{"compound": "4H-silicon carbide", "space_group": "P63mc", "system": "arsenic–vacancy defect pair (AsSi–VSi), 4H polytype, charge -1, spin 1, on the quasi-cubic site of Si and the quasi-cubic site of Si, about C1 symmetry, nucleus: C with 3 Si at 1.80 to 1.81 Å, 3.34 Å from the atom with the most spin", "method": "r2SCAN on HSE06 geometries", "remark": "in a test radical the isotropic part was over 25% off the all-electron value", "isotropic ¹³C hyperfine coupling constant [MHz]": 43.6, "dipolar ¹³C hyperfine coupling constant T (A∥ = a_iso + 2T) [MHz]": 9.93}
{"compound": "cubic diamond (carbon)", "system": "substitutional aluminum impurity (AlC), charge +1, spin 1, about C3v symmetry, nucleus: C with 4 C at 1.54 to 1.56 Å, 2.53 Å from the atom with the most spin, mean of 3 alike", "method": "r2SCAN on HSE06 geometries", "remark": "probably depends on the cell's size; in a test radical the isotropic part was over 25% off the all-electron value", "isotropic ¹³C hyperfine coupling constant [MHz]": 1.07, "dipolar ¹³C hyperfine coupling constant T (A∥ = a_iso + 2T) [MHz]": 0.67}